Computed values

- rhombohedral KCuSc2S4 [R3m, #160], element: Cu, temperature: 600, vacancies: 0: PET-MAD, by classical dynamics Arrhenius activation energy of Cu diffusivity in the defect-free lattice from MD with a universal interatomic potential 0.24 eV
- monoclinic Cu2ZrGeS4 [C2/m, #12], element: Cu, temperature: 600, vacancies: 0: PET-MAD, by classical dynamics Arrhenius activation energy of Cu diffusivity in the defect-free lattice from MD with a universal interatomic potential 0.30 eV
- rhombohedral TlCuSc2Se4 [R3m, #160], element: Cu, temperature: 600, vacancies: 0: PET-MAD, by classical dynamics Arrhenius activation energy of Cu diffusivity in the defect-free lattice from MD with a universal interatomic potential 0.48 eV
- rhombohedral Cs2Cu7Se6 [R32, #155], element: Cu, temperature: 600, vacancies: 0: PET-MAD, by classical dynamics Arrhenius activation energy of Cu diffusivity in the defect-free lattice from MD with a universal interatomic potential 0.49 eV
- monoclinic Cu2HfGeS4 [Cm, #8], element: Cu, temperature: 600, vacancies: 0: PET-MAD, by classical dynamics Arrhenius activation energy of Cu diffusivity in the defect-free lattice from MD with a universal interatomic potential 0.48 eV